Simulation summary

gas-phase dissociative ionization e⁻ + SbCl2(NMe2) → SbCl(NMe2) + Cl⁺ + 2 e⁻; ωB97M-V//ωB97X-D3(BJ) (remark: not checked against measurements); E$_{th}$ (thermochemical, 0 K): 16.48 eV
the gas-phase dissociative electron attachment e⁻ + CHFBr2 → CHFBr + Br⁻; ωB97M-V//ωB97X-D3(BJ) (remark: not checked against measurements); E$_{th}$ (thermochemical, 0 K): -0.51 eV
electron-induced loss of a singly charged hydrogen cation from gas-phase Hf(O)H$_{2}$ leaving neutral Hf(O)H and 2 free electrons; B2GP-PLYP-D3(BJ)//ωB97X-D3(BJ) (remark: not checked against measurements); E$_{th}$ (thermochemical, 0 K): 16.49 eV
gas-phase dissociative electron attachment e⁻ + RhCp(PF3) → RhCp⁻ + PF3; PBE0-D3(BJ)//ωB97X-D3(BJ) (remark: not checked against measurements; a ground state's spin is unsure); E$_{th}$ (thermochemical, 0 K): 1.30 eV
gas-phase ion-pair formation e⁻ + TaMeCl4 → TaMeCl3⁺ + Cl⁻ + e⁻; B2GP-PLYP-D3(BJ)//ωB97X-D3(BJ) (remark: not checked against measurements); E$_{th}$ (thermochemical, 0 K): 7.14 eV
gas-phase ion-pair process e⁻ + Pb(OH)$_{2}$ → Pb(OH)⁺ + OH⁻ + e⁻; PBE0-D3(BJ)//ωB97X-D3(BJ) (remark: not checked against measurements); E$_{th}$ (thermochemical, 0 K): 8.73 eV
the gas-phase dissociative ionization e⁻ + RuF3(NH2) → RuF2(NH2) + F⁺ + 2 e⁻; CCSD(T)//ωB97X-D3(BJ) (remark: not checked against measurements; a ground state's spin is unsure); E$_{th}$ (thermochemical, 0 K): 20.87 eV
gas-phase dissociative ionization e⁻ + GaMe(iBu) → Ga(iBu)⁺ + CH3 + 2 e⁻; PBE0-D3(BJ)//ωB97X-D3(BJ) (remark: not checked against measurements); E$_{th}$ (thermochemical, 0 K): 8.58 eV
the gas-phase dissociative electron attachment e⁻ + Pt(O2CH) → Pt + O2CH⁻; r2SCAN-D4//ωB97X-D3(BJ) (remark: not checked against measurements; a ground state's spin is unsure); E$_{th}$ (thermochemical, 0 K): -0.20 eV
gas-phase ion-pair formation e⁻ + RhCp(CO)2 → Rh(CO)2⁺ + Cp⁻ + e⁻; PBE0-D3(BJ)//ωB97X-D3(BJ) (remark: not checked against measurements; a ground state's spin is unsure); E$_{th}$ (thermochemical, 0 K): 9.82 eV
the gas-phase dissociative electron attachment e⁻ + SiH3(NEt2) → SiH3 + NEt2⁻; CCSD(T)//ωB97X-D3(BJ) (remark: not checked against measurements); E$_{th}$ (thermochemical, 0 K): 3.05 eV
IO⁻ + O dissociation channel of electron attachment to an isolated IO$_{2}$ molecule; B2GP-PLYP-D3(BJ)//ωB97X-D3(BJ) (remark: not checked against measurements); E$_{th}$ (thermochemical, 0 K): 0.14 eV